| Compound | Space group | System | Method | Remark | Result |
|---|---|---|---|---|---|
| monoclinic In2PSb | Pm | neutral In on the P site (site 2 of 3), vs. pure elements, 24 atoms/cell | DFT-HSE06 | doubtful: it includes the strain energy of another functional's geometry | energy of formation 2.20 eV |
| tetragonal CoGa4Al | I4/mcm | Sn substituting for Al, on 1 of 4 sublattice sites | r²SCAN+SOC | - | mean density of states in a window of roughly ±0.4 eV centred on E_F 0.330 states/eV per atom |
| BaHOCl | Pnma | neutral H interstitial, 32-atom cell | evGW0@r²SCAN | - | theoretical largest gap near E_F 5.284 eV; theoretical occupied-unoccupied gap 1.956 eV |
| Sb2SSeI2 | Pm | sheet, 3 layers | r²SCAN+D3(BJ) | - | orientationally averaged effective hole mass (harmonic average) 0.979 m₀ |
| rhombohedral CoPtGe4 (11-20) surface | R-3m | 4.1 Å thick | DFT-HSE06 | - | work function Φ 4.51 eV |
| TiRuSi | Pnma | Sb substituting for Si, 12.5% Sb | DFT-r2SCAN | - | lattice parameter a 6.159 angstrom; cell length b 3.974 angstrom; c-axis lattice parameter 7.255 angstrom; average distance from the dopant site to its 9 nearest neighbors 2.740 angstrom; per-atom volume change ΔV/V_0 2.608 % |
| Bi3Te2S | P-3m1 | Zn substituting for Bi (next to 3 S), 1 in 18 | DFT-r2SCAN | doubtful: it includes the strain energy of another functional's geometry | ΔE_sub -0.14 eV |
| K3Cu3P2 | R-3m | neutral Cu-on-P antisite, 32-atom cell | DFT-HSE06 | - | theoretical largest gap near E_F 0.999 eV; theoretical occupied-unoccupied gap 0.999 eV |
| bridgmanite (MgSiO3) | - | Ge substituting for Mg, on 1 of 8 sublattice sites | DFT-PBEsol | - | ΔE_sub 5.22 eV |
| hexagonal CaLaPd4Ge2 | P-6m2 | Sn substituting for Ge, on 1 of 8 sublattice sites | SG4 | - | mean density of states in a window of roughly ±0.4 eV centred on E_F 0.579 states/eV per atom |
| trigonal Ti2Ru3Ga (10-10) surface | P-3m1 | 3.7 Å thick | r²SCAN+SOC | doubtful: it includes the strain energy of another functional's geometry | surface energy γ 2.77 J/m2 |
| triclinic LaPd8In2 (010) surface | P-1 | 12.3 Å thick | DFT-PBEsol | - | work function Φ 4.65 eV |
| CoNi3CuAl5 | P4mm | Zn substituting for Ni (site 1 of 3), 1 in 12 | DFT-PBEsol | - | mean density of states in a window of roughly ±0.4 eV centred on E_F 0.382 states/eV per atom; spin polarization ratio near the Fermi energy 2.80 %; maximum spin magnetic moment on a single atom 0.449 μ_B |
| monoclinic NiCu4Al2 (010) surface | Cm | 3.6 Å thick | SevenNet-0 (machine-learned potential) | - | surface energy γ 1.63 J/m2 |
| orthorhombic Ir3Zn2Ga (010) surface | Cmmm | 19.1 Å thick | DFT-r2SCAN | - | mean density of states in a window of roughly ±0.2 eV centred on E_F 0.458 states/eV per atom |
| Mo2SSe2Te | P3m1 | neutral Te vacancy, 24-atom cell, from the pure elements | rev-vdW-DF2 | - | energy of formation 1.92 eV |